Computed values

We ran DD-PBE0 + transition-state theory with r2SCAN prefactors on an interstitial H2 molecule in amorphous In-Ga oxide (In:Ga = 1:2) (mean over sites beside voids) (remark: a learned potential made the glass; not checked against measurements) and found that its log₁₀(k/s⁻¹) of the lowest-barrier H2 migration hop at 100 °C, q = 0 is -1.8, its log₁₀(k/s⁻¹) of the lowest-barrier H2 migration hop at 250 °C, q = 0 is 2.3 and its log₁₀(k/s⁻¹) of the lowest-barrier H2 migration hop at 400 °C, q = 0 is 4.5.

We ran r²SCAN on the 15 O atoms (those within 4 Å of the defect) at an O vacancy holding one H (charge -1; as H on metal; the missing O was bonded to 2 In and 1 Zn; nearest metals In at 1.6 Å, In at 1.8 Å, Zn at 2.3 Å, In at 3.2 Å and In at 3.3 Å) in a-InZnO (In:Zn = 1:1) (remark: not checked against measurements; a learned potential made the glass; the structure isn't a minimum in HSE06; it may ionize in a larger cell; metals trap two of the electrons, and in HSE06 such forms are almost never as stable as charge +1; without the cell's charged background, about 0.2 eV higher per unit of positive charge) and found that its average initial-state O 1s core-level binding energy shift relative to the same atoms in the defect-free structure is -0.04 eV.

When O at the (10-11)[1-210] symmetric tilt grain boundary in hcp Ru (1.52 solute atoms per nm²) is calculated with RPBE (remark: the same calculation in r2SCAN missed its lab check), the lowest segregation energy E_seg,min with respect to the most stable solute site in bulk Ru (negative if bound) is -0.77 eV.

We ran rev-vdW-DF2 on an adlayer of TiCp on Si-terminated C49-TiSi2(021) (axes a < c < b) (supercell area of 1.36 nm²) and found that its work function for an areal density of 2.9 adsorbates per nm² is 4.19 eV and its Δq_Bader per adsorbate (mean, negative for electron gain) at 2.9 nm⁻² is 0.71 e.

We ran transition-state theory on CCSD(T)//PBE0-D3(BJ) on the gas-phase reaction SiEt4 + NH3 → SiEt3(NH2) + C2H6 (remark: not checked against measurements; the barrier from the reactants' complex may be much higher) and found that its log10 of the pseudo-first-order rate constant in s⁻¹ at 100 Pa of co-reactant and 200 °C is -22.7, its log10 of the pseudo-first-order rate constant in s⁻¹ at 100 Pa of co-reactant and 300 °C is -18.2 and its log10 of the pseudo-first-order rate constant in s⁻¹ at 100 Pa of co-reactant and 400 °C is -15.0.

When a surface O atom (bonded to Ir, and to C of the adsorbate; 0.9 Å above the adsorbate-free surface's top heavy atom) beside reacted HCHO (split into CHO (on Ir and O) and H (on Ir)) on p(2×2)-O/Ir(111) (0.25 ML, fcc hollow) (θ = 0.98 nm⁻²) is calculated with r2SCAN ΔSCF on r2SCAN+rVV10 geometries (remark: other products may be lower), the O 1s binding energy (referenced to the Fermi level, calibrated to one measured line) is 531.36 eV.

When HF on OH/H-terminated Ge(100)-(2×1), one of each per dimer, with the OH groups all on one side of the dimer row (molecular adsorbate, areal density 0.78 nm⁻²) is calculated with RPA@PBEsol//r2SCAN+rVV10 (remark: not checked against measurements), the binding energy to the surface (negative if bound) is -0.63 eV.

We ran r2SCAN-D4//ωB97X-D3(BJ) on the gas-phase dissociative ionization e⁻ + W(CO)4(NCMe) → W(CO)3(NCMe) + CO⁺ + 2 e⁻ (NCMe: acetonitrile) (remark: not checked against measurements) and found that its thermodynamic threshold energy at 0 K is 15.85 eV.

When Zr-doped rutile TiO2 (1 Zr replacing Ti in 8 formula units) (pseudomorphic (101) film on MoO2, P1 symmetry) is calculated with r2SCAN+rVV10 (remark: not checked against measurements; for one orientation of the dopants), the O contribution to the valence band maximum is 0.96 and the Ti contribution to the conduction band minimum is 0.94.

We ran PBEsol on tin in an interstitial position (Sn_i) in beta-Ga2O3 in No. 12 (in the lowest-energy configuration along its migration path) (remark: a rival form or path lies close; not checked against measurements) and found that its lowest principal value of the defect elastic dipole, q = +2, Fermi energy at the valence-band maximum (expansion positive) is 21.0 eV, its elastic dipole P_mid (intermediate eigenvalue, positive for outward expansion of the crystal), charge +2, EF = VBM is 28.2 eV and its largest principal elastic dipole component, q = +2, Fermi level referenced to and set at the VBM (positive sign for lattice dilation) is 31.7 eV.

We ran a mean-field microkinetic model on optB88-vdW//rev-vdW-DF2 (worse than guessing on published processes) on thermal ALD of Mo on Mo(321) from Mo(C6H6)2, then O3 (doses: 10 Pa for 2 s then 100 Pa for 10 s, with 5 s purges) (remark: this model missed its lab check; every site acts as a step edge in the model; the precursor already loosens a ligand as it lands; the model has no sink for the precursor's carbon, so any that stays limits growth; saturation is unsure, as dense layers rebuild the surface; no growth of Mo, with solid MoO2 favoured; that may be false, as this functional puts deposition too far uphill; the lack of growth may be false, as a ligand can't leave in the model) and found that its net Mo growth per cycle at 200 °C is 0.00 atoms/nm² and its net Mo growth per cycle at 300 °C is 0.00 atoms/nm².

We ran HSE06 on r2SCAN geometries on an In atom (bonded to 5 O at 2.05 to 2.23 Å) in amorphous In-Ga-Zn oxide (In:Ga:Zn = 2:1:1) (defect-free, quenched sample 1) (remark: such values missed their lab check, which had only other elements; a learned potential made the glass) and found that its C_Q (e²qQ/h) of ¹¹⁵In is -266 MHz.

We ran ωB97M-V/C-PCM//B3LYP-D4 on the aqueous cleavage of the Si-O bond of Si(OSi(OH)3)2(OH)-OSi(OH)3 (a cluster model of SiO2) by acid hydrolysis with H3O⁺ (1 M etchant, 3 more waters treated explicitly, direct channel with no intermediate adduct, distinct from the lowest-lying path found) (remark: this method missed its lab check; probably too high, as the hydronium must stay beside the bond) and found that its Gibbs energy of activation at 25 °C taken as the largest increase from the reactants or any preceding minimum is 100.2 kJ mol⁻¹.

We ran ωB97M-V//ωB97X-D3(BJ) on the gas-phase dissociation MeCp⁻ → C6H6⁻ (SMILES CC1=CC=C[C]1) + H (parent molecule: methylcyclopentadienyl radical) (remark: not checked against measurements) and found that its dissociation energy D_0 is 4.87 eV.

When W in place of Hf at the 180° domain wall on (100) in polar orthorhombic (Pca21) Hf0.5Zr0.5O2 (with the tetragonal pattern reversed and the polar layers in register, cations ordered in planes that alternate along c, charge +2, defect at (0, 0, 0) of the non-polar parent's cell, one defect per 51 Å² of wall, wall moving with oxygen crossing the cation plane) is calculated with HSE06 on r2SCAN+rVV10 geometries (remark: not checked against measurements), the intrinsic domain-wall motion barrier (no defect) for the same wall area is 0.106 eV.

When MoS2 (2H, freestanding monolayer, 2% biaxial tension) with Cl in place of one S atom is calculated with dielectric-dependent range-separated hybrid r2SCAN (remark: a charge is only barely stable; such values missed their lab check), the acceptor ionization energy (-1/0) is 2.16 eV, the Ec − ε(-1/0) is 0.08 eV and the (0/-1) charge transition level relative to the vacuum level is -4.35 eV.